DFT results

SnPbSi₆C₄Ge₄ [Amm2, #38] by LDA => theoretical electronic band gap 0.00 eV